Calculated properties

crystal	space group	system	theory	remark	result
diffusion of the pair of substitutional Al and a vacancy on Si sites along the (011) twin boundary in C54 TiSi2	-	with a the shortest axis and c the longest	RPBE	not checked against measurements	segregation energy from the same defect in bulk TiSi2 (negative if bound) -0.42 eV
Zn atom dissolved interstitially in amorphous W4N	-	largest interstitial voids as initial sites, relaxed, arithmetic mean over sites	RPBE on r²SCAN geometries	not checked against measurements; a learned potential made the glass	solution energy (against bulk Zn) 0.95 eV
ZrN	Fm-3m	one He atom captured by the N monovacancy, 3 Zr and 3 N around the helium atom	r²SCAN	-	shortest He-Zr distance 2.01 Å; shortest He-N distance 2.36 Å; distance of He from the nearest ideal N site (a vacated one) 1.21 Å
a-InGaZnO (In:Ga:Zn = 2:1:1)	-	O atom (of those within 4 Å) whose 1s level changes most at an O vacancy (charge 0)	r²SCAN with a full core hole	such values missed their lab check; a learned potential made the glass; some sites may ionize in a larger cell; some sites include a lasting rearrangement of the glass	shift of the centroid of the O K-edge absorption (relative to the same atom without the defect, mean over the 3 sites where it's bonded to 4 In) -0.04 eV; shift of the centroid of the O K-edge absorption (relative to the same atom without the defect, mean over the 3 sites where it's bonded to 1 In, 1 Ga and 2 Zn) 0.01 eV
gas-phase abstraction reaction of TiF4 with GeH3 to give TiF3 and GeH3F	-	-	transition-state theory with Eckart tunneling on CCSD(T)//ωB97X-D3(BJ)	not checked against measurements; its basis overbinds saddles with such heavy atoms, so the barrier is probably too low	log10 of the rate constant in cm³ molecule⁻¹ s⁻¹ (100 °C, high-pressure limit) -20.6; log10 of the rate constant in cm³ molecule⁻¹ s⁻¹ (200 °C, high-pressure limit) -18.9; log10 of the rate constant in cm³ molecule⁻¹ s⁻¹ (300 °C, high-pressure limit) -17.8; log10 of the rate constant in cm³ molecule⁻¹ s⁻¹ (400 °C, high-pressure limit) -17.0
Ta2N	P-3m1	free-standing (0001) nanofilm (thickness 1.47 nm), 9-atomic-layer slab, both surfaces Ta-terminated, unrelaxed spacing of 1.26 Å to the subsurface N layer, T = 300 K, transport along [11-20]	PBEsol + non-self-consistent spin-orbit coupling on rescaled r²SCAN geometries	not checked against measurements	ballistic conductance per width (Fermi level shifted by -0.2 eV) 12.0 G₀/nm; ballistic conductance per width (Fermi level shifted by -0.1 eV) 10.7 G₀/nm; ballistic conductance per width (Fermi level shifted by +0.1 eV) 8.30 G₀/nm; ballistic conductance per width (Fermi level shifted by +0.2 eV) 9.78 G₀/nm
low-cristobalite SiO2(101) (single-silanol coverage: 4.9 nm⁻²)	-	band of the umbrella of CH3 bonded to In (2 modes per cell) at the reacting site after the step O-SiMe3* + InMe3 → O-InMe2* + SiMe4 (earlier: SiMe3(NMe2) binds at O-H and loses NMe2 as HNMe2), 1.6 nm² surface cell	rev-vdW-DF2	such values missed their lab check in r2SCAN+rVV10; the product may have lower forms	harmonic wavenumber (intensity-weighted mean) 1161 cm-1
OH-terminated m-HfO2(-111) (terminal OH: 2.3 nm⁻², bridging OH: 2.3 nm⁻²)	-	C atom (bonded to H and C, and to O of the surface) of intact adsorbed C2H2, 0.76 nm⁻² coverage	HSE06 ΔSCF on r²SCAN+rVV10 geometries	not checked against measurements; a bond of the surface opens	core-level C 1s binding-energy shift (relative to C bonded to H and C in gaseous C2H2) -0.84 eV
a-InGaZnO (In:Ga:Zn = 10:1:1)	-	O atom (bonded to 4 In; 2.71 Å from the defect) at an O vacancy holding two H (charge 0; as two H on metals; the missing O was bonded to 2 In and 1 Ga; nearest metals In at 1.8 Å, In at 2.1 Å, Ga at 2.9 Å, In at 3.2 Å and In at 3.5 Å)	HSE06 on r²SCAN geometries	such values missed their lab check; a learned potential made the glass	quadrupole coupling C_Q of ¹⁷O -2.31 MHz
Ni2Si	Pnma	zirconium diffusion via vacancies, replacing nickel, paired with a nickel vacancy, b the shortest and c the longest axis	r²SCAN	not checked against measurements; an upper bound; activation energies built on it missed their lab check	migration barrier (along [100]) 1.83 eV; upper bound on the migration barrier (within the (001) plane) 2.01 eV; upper bound on the migration barrier (in all three dimensions) 2.08 eV; top of the highest hop in which the guest moves (above the lowest guest-vacancy pair) 1.72 eV
clean In0.5Ga0.5As(110) surface	-	Si atom (in ClH2Si; bonded to 2 H and Cl, and to As of the surface) of reacted SiH2Cl2 (split into ClH2Si (on As) and Cl (on Ga)), 0.69 nm⁻² coverage	PBEsol ΔSCF on r²SCAN+rVV10 geometries	not checked against measurements; the alloy is an ordered stand-in; other products may be lower	core-level Si 2p3/2 binding-energy shift (relative to Si bonded to 2 H and 2 Cl in gaseous SiH2Cl2) -2.59 eV
α-Ge	-	lithium–boron defect pair (Li_i–B_Ge), 0 charge state, lattice parameters fixed at experimental values	r²SCAN	-	Bader charge of Ge (mean over 3 atoms 5.5 Å from the defect's centre) 0.02 e
process S(O)2(OH)(OOH) + GeH2(OH)(SiH3) → H2SO4 + GeH2(OH)(OSiH3) in the aqueous phase	-	non-ionized species at 1 mol·L⁻¹ in pure water, solvent not modeled explicitly	ωB97M-V/SMD//B3LYP-D4	checked against only a few measurements	Gibbs energy of reaction at 25 °C -473.0 kJ/mol; electronic energy of reaction -478.7 kJ/mol
rutile GeO2	-	nitrogen-on-oxygen substitution (N_O), spin magnetic moments of 1 and 0 μB in charge states +2 and +1, respectively, metastable in charge state +2	DD-r²SCAN	one charge is never the lowest (negative U); from an extrapolated curve; such barriers missed their lab check, and real ones can be far lower	Marcus capture barrier (electron capture at charge +2) 0.33 eV; classical capture barrier from the configuration-coordinate curves (hole capture at charge +1) 0.07 eV; Marcus capture barrier (hole capture at charge +1) 0.08 eV
the aqueous cleavage of the Zr-O bond of Zr(OH)3-OZr(OH)3 (a cluster model of ZrO2) by water	-	6 further explicit waters, in pure water, hydrolysis	ωB97M-V/C-PCM//B3LYP-D4	this method missed its lab check; the metal has fewer neighbors than in many solids, so may react far more easily than its film; the metal may hold too few waters; ωB97M-V's barriers on metals are below measured ones; forms with a further bridge, which can be much lower, were left out	Gibbs energy barrier at 25 °C (largest rise from the reactants or any minimum reached first) 59.1 kJ/mol; log10 of the Eyring rate per bond in s⁻¹ (25 °C, in pure water) 2.4
RuAl	Pm-3m	random vacancies on the Al sublattice, starting from ferromagnetic order, with defects on 6% of aluminum positions, or 2.8 out of 100 sites in the crystal	PBEsol	relaxed without spin	root-mean-square displacement of the atoms from their lattice sites 0.08 Å; largest principal strain against the perfect crystal at equal volume (in any cell, uncertain by up to 2 points) 0.1 %
layered hexagonal (held flat) BeO with Zn on 25% of the cation sites	-	stress-free, one quasi-random Be36Zn12O48 cell	HSE06 on r²SCAN+rVV10 geometries	this method missed its lab check	calculated band gap (counting any defect levels) 5.34 eV
the reaction N2O* → N2* + O* on Ir(111) precovered with 9.7 O per nm²	-	1.03 nm² cell	RPBE//rev-vdW-DF2	the layer rearranges into a higher form than its reference, and a lower one may exist; the search may have missed a lower arrangement of the layer	reverse activation barrier from the separately adsorbed products 2.06 eV; energy of the transition state relative to the gas-phase reactant 1.49 eV
3-atom Bi cluster on the bare TaC(100) surface	-	not reacted with the substrate	r²SCAN+rVV10	this method missed its lab check	energy of the heaped or upright form less the flat-lying form 1.47 eV
RhCl(CO)* on O-precovered Rh(211), 15.0 O nm⁻²	-	supercell area of 1.07 nm²	rev-vdW-DF2	this method missed its lab check on clean surfaces; the surface itself rearranges; the layer rearranges into a higher form than its reference, and a lower one may exist; the search may have missed a lower arrangement of the layer; it binds differently on the clean surface	change in adsorption energy from the clean surface (positive if weaker) 1.71 eV
a-InGaZnO (In:Ga:Zn = 3:2:1)	-	Zn atom (neighbours O at 1.93, 1.96 and 1.99 Å; H at 1.63 Å; nearest metal In at 3.12 Å; 1.63 Å from the defect) at an O vacancy holding two H (charge +2; as one H on metal and a hydroxyl; the missing O was bonded to 1 In, 1 Ga and 1 Zn; nearest metals Zn at 1.9 Å, Ga at 1.9 Å, In at 2.3 Å, Ga at 3.3 Å and In at 3.7 Å)	HSE06 ΔSCF on r²SCAN geometries	not checked against measurements; a learned potential made the glass; without the cell's charged background, about 0.2 eV higher per unit of positive charge	core-level Zn 2p binding-energy shift (relative to its element's mean in the defect-free film) 0.62 eV
hydroxylated anatase TiO2(001) at a terminal OH coverage of 4.7 nm⁻²	-	O atom (bonded to Mo, and to Ti of the surface) of intact adsorbed MoO2Cl2, 0.78 nm⁻² coverage	HSE06 ΔSCF on r²SCAN+rVV10 geometries	its lab check passed, but had no case like this; the real surface's full reconstruction is left out	core-level O 1s binding energy (from the vacuum level of the adsorbate-free surface, calibrated to one measured line) 536.96 eV; core-level O 1s binding-energy shift (relative to the substrate's own line) 1.21 eV
WC	P-6m2	gold diffusion via vacancies, W-site substitutional–vacancy pair, vacancy also on the W site	RPBE on r²SCAN geometries	the same calculation in r2SCAN missed its lab check	activation energy of diffusion at a fixed vacancy concentration 2.96 eV
ZnS	F-43m	Mg_Zn at the ISF on the (111) plane, net charge 0 e	HSE06 on r²SCAN geometries	not checked against measurements	segregation energy (on the site nearest the fault plane, negative if bound) -0.021 eV
SiH3N(CH3)2* → SiH2N(CH3)2* + H* on the Si-terminated CoSi2(111) surface with 1.3 iPr-amd/nm² preadsorbed	-	1.49 nm² cell, iPr-amd: N,N'-diisopropylacetamidinate	optB88-vdW//rev-vdW-DF2	the same calculation in rev-vdW-DF2 missed its lab check on clean surfaces' barriers; the clean surface was searched harder than the layer; the clean surface's cell may differ in width; the clean surface's value is doubtful	energy of the transition state less that on the clean surface, both relative to the gas 0.80 eV
the gas-phase protolysis TiH(CH3)Cp2 + H2 → TiH2Cp2 + CH4	-	-	ωB97X-D3(BJ)	-	activation entropy at 298 K and 1 bar (from separated reactants, singlet path) -148.4 J/(mol K); zero-point contribution to the activation enthalpy (from separated reactants, singlet path) 21.7 kJ/mol
polar Pca2₁ phase of ZrO2 with 6.25 cat.% Sr and compensating vacancies on 3.12% of O sites	-	(001)-oriented film at 0% epitaxial strain, biaxial, one Zr30Sr2O62 special quasirandom structure, uniform switching through the Pbcm phase, oxygen ions passing through the cation planes	PBEsol	not checked against measurements	switching barrier 122.9 meV per formula unit; energy of the reversed state relative to the start, with the dopants left in place 0.0 meV per formula unit; spontaneous polarization (half the charge switched along c) 62.5 μC/cm²
an extra Pd atom in amorphous Ti47N33O20	-	relaxed from the largest voids, mean over sites	PBEsol on r²SCAN geometries	not checked against measurements; a learned potential made the glass	solution energy (against bulk Pd) 1.11 eV
rocksalt MgO	-	hydrogen–lithium defect pair (H_i–Li_Mg), charge -1, spin 1/2, about C3v symmetry, nucleus: Mg with 6 O at 1.98 to 2.12 Å, 3.62 Å from the atom with the most spin, mean of 3 alike	HSE06	this charge is never the stable one; the isotropic part lacks core polarization	principal ²⁵Mg hyperfine value (smallest in size) -2.35 MHz; principal ²⁵Mg hyperfine value (middle in size) -2.41 MHz; principal ²⁵Mg hyperfine value (largest in size) -3.34 MHz
perovskite CaTiO3 with 1 La and 1 K for Ca per 8 formula units	-	lowest arrangement found, stress-free, space group R3	PBEsol	not checked against measurements	lowest zone-center optical phonon (40-atom cell, no LO-TO splitting) 59 cm-1; highest zone-center optical phonon (40-atom cell, no LO-TO splitting) 808 cm-1
HfZrO4	Pc	lanthanum–fluorine defect pair (La_Zr–F_O), polar orthorhombic phase, Hf and Zr in alternate (001) planes, charge +1, spin 1/2, on the O site with 2 Hf and 1 Zr at a mean 2.11 Å, about C1 symmetry, nucleus: O with 2 Zr at 2.03 to 2.18 Å and 1 Hf at 2.14 Å, 4.55 Å from the atom with the most spin	r²SCAN on HSE06 geometries	a lower, rearranged state exists; in a test radical the isotropic part was over 25% off the all-electron value	isotropic ¹⁷O hyperfine coupling a -3.70 MHz; axial ¹⁷O hyperfine coupling b (A∥ = a + 2b) -4.13 MHz
Si(111), with one Cl on each top Si atom	-	recoil ejection of Cl from the surface, kick 50° from the outward normal at a random open azimuth to the Cl atom, which has 1 Cl-Si bond to the surface and is outermost, 1.15 nm² cell at 0 K, one trajectory after a recoil of 6.139 eV	r²SCAN molecular dynamics	-	magnetic moment within the Cl's atomic spheres (at 16.07 fs) 0.00 μB; magnetic moment within the Cl's atomic spheres (at 39.5 fs) 0.00 μB; magnetic moment within the Cl's atomic spheres (at 69.51 fs) 0.38 μB; magnetic moment within the Cl's atomic spheres (at 100.42 fs) 0.49 μB; magnetic moment within the Cl's atomic spheres (at 128.14 fs) 0.52 μB; magnetic moment within the Cl's atomic spheres (at 155.96 fs) 0.49 μB